First-principles data

Task: estimate the PBEsol ΔSCF on r2SCAN+rVV10 geometries result for a C atom (in C4H12HfN2; bonded to 3 H and N; one of 4 alike) of the adsorbed product of the step O-H* + O-Hf(NMe2)3* → (O)2Hf(NMe2)2* + HNMe2 (earlier: Hf(NMe2)4 binds at O-H and loses NMe2 as HNMe2) on hydroxylated m-HfO2(-111) with terminal and bridging OH coverages of 2.3 and 2.3 nm⁻² (adsorbed at a surface density of 0.76 × 10¹⁴ per cm²) (remark: not checked against measurements; the product may have lower forms).
Answer: core-level C 1s binding-energy shift (relative to C bonded to 3 H and N in gaseous Hf(NMe2)4, a mean over 8 such atoms) -0.47 eV